| Formula | Theory | Remark | Electron barrier [eV] | Hole barrier [eV] |
|---|---|---|---|---|
| Pm-3m ScRh₃ (110)/R-3m NaYS₂ (10-14), coincidence cell 2 | r2SCAN+rVV10 with HSE06 band edges | this method failed a lab check: a barrier's change between two metals on one substrate | 1.00 | 2.18 |